* ZrTiS3Se (P3m1): PBE+D3(BJ) lattice parameter a 3.531 Å, unit-cell edge length c 11.45 Å
* zirconium titanate (ZrTiO4) (I-4m2), neutral zirconium monovacancy, 30-atom host supercell, chemical potentials taken from the elemental phases: MACE-MPA-0 (machine-learned potential) formation enthalpy 14.84 eV
* Zr-Zn compound Zr2Zn, film with its surfaces parallel to the (100) planes, ≈8 Å thick, Zn → Au substitution at the outermost Zn sites: DFT (PBE) E_vac − E_F 3.63 eV
* Rb2ZnNiCl6 (rubidium zinc nickel chloride) (P-3), potassium dopant on a rubidium site, substituted fraction x = 1/6: DFT (r2SCAN) cell spin magnetic moment 5.999 Bohr magnetons, maximum local spin moment 1.576 Bohr magnetons
* Au-Cu-Sn compound AuCu2Sn3 (C2/m): DFT (PBEsol) lowest ω_opt(Γ) (< 0 if imaginary) 33.16 cm-1
* PtPBr (P3m1), sulfur dopant on a bromine site, substituted fraction x = 1/9: PBE+D3(BJ) lattice parameter a 3.536 Å, unit-cell edge length c 5.574 Å, mean distance between the dopant and its 3 nearest neighbours 2.424 Å, relative change in volume per atom -4.411 %
* Cd2Zn2S3Te (Pmm2): DFT (PBE) lattice parameter a 4.115 Å, lattice parameter b 4.165 Å, unit-cell edge length c 11.77 Å, theoretical density 4.768 g/cm3, average nearest-neighbor distance 2.476 Å, mean bond length at the Te site for 4-fold coordination 2.714 Å
* WMo3Se4Te4 (P3m1), S substituting for Te (site 1 of 4), 1 in 16: optB88-vdW (remark: doubtful: it includes the strain energy of another functional's geometry) substitutional energy -1.50 eV
* B27 titanium monosilicide, neutral native titanium interstitial, periodic cell with 32 atoms: DFT (r2SCAN) mean density of states in a window of roughly ±0.4 eV centred on E_F 0.471 states/eV per atom
* Al2PAs (R3m), (11-20) slab, 6.0 Å thin film: hybrid DFT (HSE06) calculated lowest direct bandgap 0.980 eV
* GaAlP2 (gallium aluminum phosphide) (P3m1): DFT (PBEsol) lattice parameter a 3.846 Å, unit-cell edge length c 19.00 Å
* InGaZnO4 (R3m), neutral O vacancy (next to 3 In and 1 Zn), 28-atom cell, from the pure elements: WC formation enthalpy 4.38 eV
* BN, sheet: revPBE+D3(BJ) calculated largest gap near E_F 4.673 eV, calculated HOMO-LUMO gap 4.673 eV
* wurtzite magnesium telluride, (10-10) slab, 7.9 Å thin film: DFT-LDA CBM depth below vacuum 3.77 eV
* Ga2In2AsSb3 (Cm): PBE0 (remark: doubtful: the run may have ended in a false, metastable or unconverged electronic or spin state) calculated bandgap 0.46 eV
* alpha-quartz silicon(IV) oxide, (0001) slab, 5.5 Å thin film: HSE06@PBE VBM depth below vacuum 9.61 eV; vs measured: SiO2 (amorphous): ionisation energy 9.4 eV
* SiAs, sheet: DFT (r2SCAN) electron band mass 0.24 m_0
* CdHgPI (Pmm2), aluminum dopant on a mercury site, dopant: Al, 25%: DFT (PBEsol) calculated largest gap near E_F 0.818 eV, calculated HOMO-LUMO gap 0.000 eV
* SnGeSi8 (P1): DFT (PBEsol) volume per atom 21.5 Å3/atom
* Sn2GeSSe5 (Cm): PBEsol+D3(BJ) calculated lowest direct bandgap 0.520 eV
* Ti-Mo compound TiMo (Cmmm), (100) slab, 4.7 Å thin film: DFT (r2SCAN) calculated bandgap 0.00 eV
* IrPtSi2 (iridium platinum silicide) (P21/m), (010) slab, 3.6 Å thin film: DFT (PBE) surface formation energy 1.36 J m-2
* MgZnSe2 (magnesium zinc selenide) (P63mc), (10-10) slab, 7.2 Å thin film: AM05 CBM depth below vacuum 3.99 eV
* Cd2HgZn2S5 (R3m), Cu substituting for Zn (site 2 of 2), 1 in 8: DFT (PBEsol) (remark: doubtful: the moment doesn't fit the electron count, so bands are partly filled on this k-mesh) cell spin magnetic moment 0.555 Bohr magnetons, maximum local spin moment 0.209 Bohr magnetons